Simulation summary

* densified amorphous SiO2, one NO molecule: transition-state theory on r²SCAN+rVV10 (remark: not checked against measurements; the glass is a bond-switching model; the search can miss sites where the gas takes an electron or reacts; uncertain by an order of magnitude or more; a real film may be far more permeable; in some cells a lower path may be missing) 5-cell median of log₁₀ permeability at 25 °C in the dilute limit, with permeability in mol·m/(m²·s·Pa) -41.7, 5-cell median of log₁₀ permeability at 200 °C in the dilute limit, with permeability in mol·m/(m²·s·Pa) -32.1, 5-cell median of log₁₀ permeability at 400 °C in the dilute limit, with permeability in mol·m/(m²·s·Pa) -27.2, 5-cell median of log₁₀ permeability at 900 °C in the dilute limit, with permeability in mol·m/(m²·s·Pa) -22.1
* methyl-terminated OSG (SiCOH) with Me/Si ≈ 0.67 (Si₂₇C₁₈O₄₅H₅₄ cell), one Xe atom, at the bottleneck of one simulation cell, centered 1.8 Å from the nearest atom of the unperturbed glass, shortest guest–host contact Xe···H 2.89 Å: transition-state theory on r²SCAN+rVV10 (remark: not checked against measurements; the glass is a bond-switching model; the top is approximate, as no saddle converged; uncertain by an order of magnitude or more; a real film may be far more permeable) common logarithm of that cell's permeation coefficient in mol/(m s Pa) for a dilute gas at 25 °C -21.3, common logarithm of that cell's permeation coefficient in mol/(m s Pa) for a dilute gas at 200 °C -18.6, common logarithm of that cell's permeation coefficient in mol/(m s Pa) for a dilute gas at 400 °C -17.2